Calculated properties

crystal, space group, method, volume [Å³/atom]
tetragonal TaHf2Si2, P4/mbm, PBEsol, 17
CuNiO2, C2/m, CHGNet 0.3.0 (machine-learned potential), 11
InAl5SbAs5, Pm, PET-MAD-S 1.6 (machine-learned potential), 25
FeB-type TiSi, Pnma, PET-OMAD-S (machine-learned potential), 15
tetragonal Ti3Se2, I4/mmm, LDA, 18
monoclinic GaLuC, P2_1/m, SG4, 15
Ba2Ir2SO3, Pm, MACE-MPA-0 (machine-learned potential), 19
ScPt5Ge, P4/mmm, r²SCAN+rVV10, 16
trigonal RhNbBaO6, P312, r2SCAN, 15
Ru2Co4PtGeSi4, I4mm, MACE-MPA-0 (machine-learned potential), 12
tetragonal Au6NiPd, I4/mmm, r2SCAN, 16
orthorhombic Ga3BP4, Pmm2, r2SCAN, 18